Computed values

r2SCAN+rVV10 run on β-Si3N4(0001) with 6.0 Si-H and 6.0 NH per nm², etch step (*N)2(*NH)SiH + HF(g) + H2O(g) → (*N)(*NH)SiHF + *NH + H2O(g) (HF breaking the Si-N back bond (to *N), with H2O as the proton's relay), cell area 1.50 nm² (remark: not checked against measurements; a better way to the gas may need less) finished: desorption energy of the gaseous product = 0.32 eV